K$_{2}$Mg$_{3}$Ge$_{5}$O$_{14}$ (P-1), temperature: 300, mass of: Mg, mass: 63.5 / Boltzmann equation in PET-OMat, on a structure that the potential relaxed and DFT didn't, with Mg's mass set to 63.5 / average lattice thermal conductivity at 300 K from the Boltzmann transport equation (machine-learned potential, mass of one element changed) 1.08 W m⁻¹ K⁻¹ / largest principal value of the MLIP-BTE lattice thermal conductivity tensor at 300 K after mass substitution on one element 1.30 W m⁻¹ K⁻¹ / Boltzmann-transport lattice thermal conductivity κ$_{l}$ along the poorest-conducting direction at 300 K from a machine-learned force field after mass substitution on one element 0.81 W m⁻¹ K⁻¹ / κ$_{lat}$ anisotropy (max/min) at 300 K from the phonon BTE using an ML potential, with mass substitution on one element 1.61 / MLIP-BTE mean phonon thermal conductivity κ$_{ph}$ at 300 K with no isotopic disorder and the atomic mass of one element replaced 1.08 W m⁻¹ K⁻¹ / MLIP-BTE average phonon linewidth normalized by frequency at 300 K with mass substitution on one element 7.14 %
cubic Sc$_{2}$O$_{3}$ (Ia-3), gap: HSE06, wavelength: 589, thickness: 500 / r2SCAN with independent particles and HSE06's gap, where absorption reaches 1 per μm (remark: 0.56 eV above the gap) / E(α = 1 μm⁻¹) 6.29 eV
Ca3TeO6 (R-3) / Boltzmann equation in r2SCAN / r2SCAN BTE coherent share of κ$_{lat}$ at 300 K 4.16 % / anisotropy factor κ$_{lat}$(max)/κ$_{lat}$(min) at T = 300 K from the BTE with the r2SCAN meta-GGA 1.08 / lattice thermal conductivity along the least conductive direction at 300 K (r2SCAN) 8.50 W m⁻¹ K⁻¹ / mean relative spectral width of the phonon modes at 300 K from Boltzmann transport theory at the r²SCAN level 1.36 % / orientation-averaged phonon thermal conductivity at 300 K from r²SCAN Boltzmann transport calculations 8.92 W m⁻¹ K⁻¹
Mg$_{2}$AsN$_{3}$ (Cmc2$_{1}$) / Boltzmann equation in r2SCAN / r2SCAN BTE coherent share of κ$_{lat}$ at 300 K 0.62 % / anisotropy factor κ$_{lat}$(max)/κ$_{lat}$(min) at T = 300 K from the BTE with the r2SCAN meta-GGA 1.24 / lattice thermal conductivity along the least conductive direction at 300 K (BTE, r2SCAN) 39.51 W m⁻¹ K⁻¹ / mean relative spectral width of the phonon modes at 300 K from Boltzmann transport theory at the r²SCAN level 0.62 % / orientation-averaged phonon thermal conductivity at 300 K from r²SCAN Boltzmann transport calculations 43.24 W m⁻¹ K⁻¹ / direction-averaged κ$_{L}$ (r2SCAN, 300 K, 20 nm grains) 10.43 W m⁻¹ K⁻¹
rock-salt GaTe / the Boltzmann equation for a metal (r2SCAN, scaled by Ziman's formula, with PBEsol's spin-orbit correction) / r2SCAN Ziman electron-phonon resistivity at 77 K, SOC-corrected where applicable 3.60 μΩ·cm
LaB$_{2}$C$_{2}$(001) surface (P4/mbm) / DFT (PBEsol) / work function Φ 2.31 eV
Zr$_{4}$C$_{3}$O (C2/m) / r2SCAN meta-GGA / net spin moment 0.00 μB/atom
HgGeS (P2$_{1}$/m) / HSE06 hybrid DFT (remark: with a gap too narrow to bar tunnelling) / DIBL (n-type device) 49 mV/V / inverse subthreshold slope of the n-channel FET 69 mV per decade
AgCdInSe$_{3}$ (I-42d), temperature: 300 / Boltzmann equation in r2SCAN+rVV10 / isotropically averaged lattice contribution to the thermal conductivity at 300 K (vdW-corrected r2SCAN) 0.801 W m⁻¹ K⁻¹ / lattice thermal conductivity along the least conductive direction at 300 K (BTE, r2SCAN) 0.79 W m⁻¹ K⁻¹ / anisotropy factor κ$_{lat}$(max)/κ$_{lat}$(min) at T = 300 K from the BTE with the r2SCAN meta-GGA 1.03 / mean relative spectral width of the phonon modes at 300 K from Boltzmann transport theory at the r²SCAN level 4.53 %
Ba$_{2}$CaWO$_{6}$(110) surface (I4/m) / r2SCAN meta-GGA / specific surface energy 1.05 J m-2
CaGa$_{9}$ZrO$_{15}$(BO$_{3}$) (P6$_{3}$/m) / r2SCAN meta-GGA / cell volume per atom 10.3 Å^3/atom
Mg$_{2}$ZrO$_{4}$ (P4$_{1}$22) / r2SCAN meta-GGA / modulus of rigidity (G) 73 GPa / tensile modulus 188 GPa
Y$_{4}$As$_{3}$ (I-43d) / r2SCAN+D4 / formation energy -1.47 eV atom⁻¹
TiGe$_{2}$O$_{6}$ (C2/c) / r2SCAN+U / BTE-calculated LTC along the a axis at 300 K using r2SCAN+U 2.46 W m⁻¹ K⁻¹ / κ$_{lat}$,b (300 K, BTE, r²SCAN+U) 2.53 W m⁻¹ K⁻¹ / c-axis lattice thermal conductivity at 300 K from the Boltzmann transport equation with r2SCAN+U 4.45 W m⁻¹ K⁻¹ / largest eigenvalue of κ$_{lat}$ (r2SCAN+U, phonon BTE, T = 300 K) 4.45 W m⁻¹ K⁻¹ / r2SCAN+U BTE phonon MFP at 50% thermal conductivity accumulation at 300 K 5.3 nm / r2SCAN+U BTE mean phonon thermal conductivity at 300 K neglecting phonon-isotope scattering 3.10 W m⁻¹ K⁻¹
AlTi$_{2}$O$_{5}$ (Cmcm) / r2SCAN meta-GGA / formation energy -3.25 eV atom⁻¹
stannite Ag$_{2}$ZnSnS$_{4}$ / r2SCAN meta-GGA / D$_{calc}$ 4.78 g/cm3 / formation energy with respect to competing phases 20 meV atom⁻¹ / cohesive energy E$_{c}$ 3.27 eV atom⁻¹; vs lab value: Ag2ZnSnS4 (pirquitasite, I-4): density = 4.822 g/cm³ (X-ray density, natural mineral)
LiSrTl$_{4}$(010) surface (Cmcm) / r2SCAN meta-GGA / work function Φ 3.69 eV
CuPN2 (I-42d) / a photodiode's simulation (drift-diffusion, with HSE06's gap and carriers and r2SCAN's spectrum) / bandwidth-efficiency product (BEP) 0.00 GHz / quantum efficiency η at λ = 980 nm 0.00 %
Sr2NiWO6 (I4/m) / r2SCAN+U, with HSE06's ε∞ / max. Gamma-point phonon frequency (incl. LO/TO splitting) 853 cm-1
InAs$_{2}$Se$_{6}$(10-1) surface (C2/c) / r2SCAN+rVV10 / specific surface energy 0.18 J m-2
glaserite-type K$_{3}$ScV$_{2}$O$_{8}$ / PBEsol, of the electrons alone, at long wavelengths / index of refraction 1.901 / birefringence Δn 0.040
Cu2CdSiTe2Se2 (C2), temperature: 300 / r2SCAN meta-GGA / lattice contribution to the c-axis thermal conductivity at 300 K from Boltzmann transport theory at the r2SCAN level 3.63 W m⁻¹ K⁻¹
Na2TiNbSi2O8(PO4) (Cc) / PBE0 / electronic dielectric constant 3.09 / lowest optical phonon frequency at Γ 64 cm-1 / max. Gamma-point phonon frequency (incl. LO/TO splitting) 1243 cm-1
ZnIn$_{2}$SnO$_{6}$ (R3) / r2SCAN meta-GGA / lattice contribution to the thermal conductivity along a at 300 K (Boltzmann transport, r2SCAN functional) 7.10 W m⁻¹ K⁻¹ / r2SCAN lattice thermal conductivity κ$_{L}$ in the b direction at 300 K from the phonon Boltzmann equation 7.10 W m⁻¹ K⁻¹ / lattice contribution to the c-axis thermal conductivity at 300 K from Boltzmann transport theory at the r2SCAN level 6.77 W m⁻¹ K⁻¹ / thermal-conductivity-weighted median phonon mean free path at 300 K from r2SCAN BTE calculations 58.3 nm / κ$_{L}$ (avg., isotopically pure, 300 K, r2SCAN-BTE) 7.04 W m⁻¹ K⁻¹ / four-phonon scattering rate of heat-carrying phonons normalized to their total rate at 300 K (Boltzmann equation, r2SCAN functional) 8.2 %
CaRhO$_{4}$ (Pbcn) / r2SCAN meta-GGA / maximum on-site magnetic moment 1.08 μB / magnetisation μ$_{0M}$ 0.43 T
Tl$_{3}$NbS$_{4}$ (I-43m) / r2SCAN+rVV10 / D$_{calc}$ 6.22 g/cm3 / formation energy with respect to competing phases -38 meV atom⁻¹ / cohesive energy E$_{c}$ 4.04 eV atom⁻¹
In$_{2}$S (P-3m1) / r2SCAN meta-GGA / ρ(300 K) for 8 nm × 8 nm wire from r2SCAN 61.7 μΩ·cm
AgZnInTe$_{3}$ (C222) / r2SCAN meta-GGA / D$_{calc}$ 5.78 g/cm3 / formation energy with respect to competing phases 15 meV atom⁻¹ / cohesive energy E$_{c}$ 2.68 eV atom⁻¹
Rb$_{2}$Mo$_{3}$O$_{10}$ (C2/c) / r2SCANh / net spin moment 0.00 μB/atom
Li$_{2}$Ti$_{4}$O$_{9}$ (P-3c1) / HSE06 hybrid DFT / calculated E$_{gap}$ 4.63 eV
SrCu$_{2}$Sn$_{2}$ (C2/m) / r2SCAN+rVV10 / transport spin polarisation P$_{t}$ (negative for minority spin) 0.00 % / Fermi velocity (RMS average) 7.44 10⁵ m/s / minimum plasma frequency over all directions 4.10 eV / ρλ 15.7 10⁻¹⁶ Ω m² / ρλ figure of merit along the optimum axis 13.7 10⁻¹⁶ Ω m² / resistivity scaling figure of merit ρ$_{0}$ × λ (worst axis) 20.3 10⁻¹⁶ Ω m²
Cu$_{2}$MoO$_{5}$(10-1) surface (C2/m) / r2SCAN meta-GGA / valence band maximum below the vacuum level 6.65 eV